1. MnPd₂Ga, thin (100)-oriented layer, ~8 Å thick ({110} of the parent tetragonal lattice), outermost Ga replaced by Al: DFT-r2SCAN highest spin moment of any atom 4.507 μ_B